First-principles data

Calculations on TmMnO3 [Pnma] with LDA+U, by the generalised Bloch theorem yield a gain of a spin spiral over the lowest collinear order, by the generalised Bloch theorem of 0.0 meV per magnetic atom.

Calculations on the (201) surface of Ba4OF6 [P42/nmc] with r2SCAN yield a surface energy of 0.37 J/m².

Calculations on Ba8Mn8O23 [Cm] with r²SCAN+U yield a density of 5.96 g/cm³ and an energy above competing phases of 14 meV/atom.

With r2SCAN, we obtain for ZrTe [P-6m2] a density of 7.49 g/cm³, an energy above competing phases of -26 meV/atom, a cohesive energy of 5.02 eV/atom and a states at Fermi level of 0.12 per eV per atom.